When F on O's site next to Zr on Hf's site in monoclinic HfO2 (space group P21/c) (charge +1, on the O site with 3 Hf at 2.04 to 2.14 Å) is calculated with r2SCAN (remark: such values missed their lab check), the initial-state O 1s core-level binding energy shift relative to the pristine crystal for an atom 4.8 Å from the defect center is 0.42 eV.
When F on O's site next to Sr on Zr's site in monoclinic ZrO2 (space group P21/c) (charge -1, on the O site with 3 Zr at 2.05 to 2.16 Å) is calculated with r2SCAN (remark: such values missed their lab check), the initial-state O 1s core-level binding energy shift relative to the pristine crystal for an atom 3.3 Å from the defect center is -0.08 eV, the initial-state O 1s core-level binding energy shift relative to the pristine crystal for an atom 3.4 Å from the defect center is -0.12 eV, the O 1s binding energy shift from the defect-free crystal in the initial-state approximation, for one atom 3.5 Å from the defect centre (lower value of 2 site types at this distance) is -0.43 eV, the initial-state O 1s core-level binding energy shift relative to the pristine crystal for an atom 3.5 Å from the defect center (higher value of 2 inequivalent site types at that distance) is -0.17 eV, the O 1s core-electron binding energy shift ΔCEBE referenced to defect-free bulk (initial-state model, mean of 2 atoms at a distance of 3.6 Å from the defect centre) is -0.06 eV and the initial-state O 1s core-level binding energy shift relative to the pristine crystal for an atom 4.6 Å from the defect center is -0.43 eV.